First-principles data

r2SCAN+rVV10 gives TiI4 adsorbed on a full inhibitor layer of aniline (bound by aniline → C6H6N* + ½ H2; 5.4 per nm²) on bare (111) face of copper (surface cell area 1.48 nm²) (remark: not checked against measurements) a molecular adsorption energy (negative if bound) of -0.47 eV.
transition-state theory on optB88-vdW//r2SCAN+rVV10 predicts that GaCl3 adsorbed on a full inhibitor layer of (dimethylamino)trimethylsilane (bound by SiMe3(NMe2) + H* → SiC3H9* + C2H7N; 2.5 per nm²) on amorphous HfO2 with 6.7 OH per 100 Å² of surface (1.19 nm² surface unit cell, gas-phase pressure of 10 Pa) (remark: not checked against measurements; one patch of a glass that a learned potential made; with estimated vibrations) has a log10 of the equilibrium fractional coverage by the intact molecule, ignoring reactions (250 °C) of 0.0.
r2SCAN+rVV10 predicts that the reaction C8H20NSi* + H2O → SiMe2(nBu)(NMe2) + OH* at a full inhibitor layer of butyl(dimethylamino)dimethylsilane (bound by SiMe2(nBu)(NMe2) → SiC8H20N* + ½ H2; 1.9 per nm²) on bare (0001) face of ruthenium (surface cell area 1.57 nm²) has a H-C distance at the transition state (a bond that the reaction forms) of 1.37 Å, a O-H distance at the transition state (a bond that the reaction breaks) of 1.29 Å, a C-Ru distance at the transition state (a bond that the reaction breaks, shortest of 3) of 2.45 Å, a C-Ru distance at the transition state (a bond that the reaction breaks, longest of 3) of 3.33 Å, a N-Ru distance at the transition state (a bond that the reaction breaks) of 2.34 Å and a lower bound on the transition state's imaginary frequency of 1337 cm-1.
transition-state theory on rev-vdW-DF2//r2SCAN+rVV10 predicts that the reaction Hf(NMe2)4 → Hf(NMe2)3* + NMe2* (Hf(NMe2)4 = tetrakis(dimethylamido)hafnium) at a full inhibitor layer of 1-hexene (bound by BuCHCH2 → C6H11* + ½ H2; 3.4 per nm²), less one molecule per cell, on bare (110) face of tungsten (1.48 nm² surface unit cell, gas-phase pressure of 10 Pa) (remark: not checked against measurements; the product can fall back, so it assumes a further step that takes 1 s; with estimated vibrations) has a log10 of the net rate per site in s⁻¹, ignoring competing reactions (150 °C) of -29.6, a log10 of the net rate per site in s⁻¹, ignoring competing reactions (250 °C) of -27.7 and a log10 of the net rate per site in s⁻¹, ignoring competing reactions (350 °C) of -26.4.
transition-state theory on r2SCAN+rVV10 gives bis(cyclopentadienyl)ruthenium adsorbed on hydroxylated α-cristobalite SiO2(101) (4.9 single silanols/nm²) (surface cell area 1.63 nm²) (remark: not checked against measurements) a Arrhenius activation energy of molecular desorption (250 °C) of 0.71 eV, a log10 of the prefactor of molecular desorption in s⁻¹ (250 °C) of 16.5, a log10 of the rate constant of molecular desorption in s⁻¹ (150 °C) of 8.1, a log10 of the rate constant of molecular desorption in s⁻¹ (250 °C) of 9.7, a log10 of the rate constant of molecular desorption in s⁻¹ (350 °C) of 10.8 and a log10 of the rate constant of molecular desorption in s⁻¹ (450 °C) of 11.5.
transition-state theory on rev-vdW-DF2//r2SCAN+rVV10 predicts that MoCl5 adsorbed on a full inhibitor layer of 1,3-diisopropylimidazol-2-ylidene (bound by IiPr → C9H15N2* + ½ H2; 1.7 per nm²) on bare TiN(100) surface (1.78 nm² surface unit cell, gas-phase pressure of 10 Pa) (remark: not checked against measurements; its electronic state is in doubt; with estimated vibrations) has a log10 of the equilibrium fractional coverage by the intact molecule, ignoring reactions (400 °C) of 0.0.
r2SCAN+rVV10 predicts that the reaction [C6H13S]* + MoCl5 → Cl* + [C6H13S]MoCl4* at a full inhibitor layer of hexanethiol (bound by HexSH → C6H13S* + ½ H2; 5.9 per nm²), less one molecule per cell, on bare (110) face of molybdenum (surface cell area 1.54 nm²) (remark: the reference layer relaxed to a lower form) has a reacting Mo-S distance at the transition state (shorter of two) of 3.47 Å, a reacting Mo-S distance at the transition state (longer of two) of 3.58 Å, a reacting Mo-Cl distance at the transition state (shorter of two) of 2.44 Å and a reacting Mo-Cl distance at the transition state (longer of two) of 2.78 Å.
r2SCAN+rVV10 gives the reaction WF6 → WF5* + F* at a full inhibitor layer of (dimethylamino)trimethylsilane (bound by SiMe3(NMe2) + H* → SiC3H9* + C2H7N; 2.7 per nm²) on amorphous Al2O3 with 7.2 OH per 100 Å² of surface (surface cell area 1.11 nm²) (remark: one patch of a glass that a learned potential made; the slab has a lower form) a Bader charge of the reacting O atom at the transition state of -1.52 e, a Bader charge of the reacting Al atom at the transition state of 2.61 e, a Bader charge of the reacting W atom at the transition state of 3.44 e and a Bader charge of the reacting F atom at the transition state of -0.77 e.
transition-state theory on r2SCAN+rVV10 gives the reaction O-H* + Hf(NMe2)4 → O-Hf(NMe2)3* + HNMe2 (Hf(NMe2)4 = tetrakis(dimethylamido)hafnium) at a full inhibitor layer of bis(dimethylamino)dimethylsilane (bound by SiMe2(NMe2)2 + H* → SiC4H12N* + C2H7N; 2.0 per nm²), less one molecule per cell, on amorphous MoO3 with 4.1 OH per nm² (a model of molybdenum's native oxide) (1.46 nm² cell, gas at 10 Pa) (remark: not checked against measurements; from a constrained structure, not a true saddle; its electronic state is in doubt; one patch of a glass that a learned potential made; with estimated vibrations) a log10 of the net rate per site in s⁻¹, ignoring competing reactions (150 °C) of 4.1, a log10 of the net rate per site in s⁻¹, ignoring competing reactions (250 °C) of 4.1 and a log10 of the net rate per site in s⁻¹, ignoring competing reactions (350 °C) of 4.0.